Computed values

r²SCAN run on Ga3TcN4 (space group Pmn21), (120) surface finished: specific surface energy = 1.3 J/m^2
r2SCAN+rVV10 run on BaSrIr (space group P21/m), (102) surface finished: specific surface energy = 0.4 J/m^2
r2SCAN+rVV10 run on Sb5Se5S2 (space group C2/m), (101) surface finished: specific surface energy = 0.3 J/m^2
r²SCAN run on Mn5Co24 (space group #217), (1 0 0)-oriented surface finished: specific surface energy = 2.4 J/m^2
r²SCAN run on Cu3SeCl2 (space group #44), (0 1 0)-oriented surface finished: specific surface energy = 0.1 J/m^2
GGA-PBEsol run on Ir3Pt5P3 (space group I41md), (110) surface finished: specific surface energy = 1.9 J/m^2
r²SCAN run on TaRu7 (space group #187), (10-13)-oriented surface finished: specific surface energy = 2.9 J/m^2
r²SCAN run on lead hafnium oxide (space group #161), (02-21)-oriented surface finished: specific surface energy = 1.1 J/m^2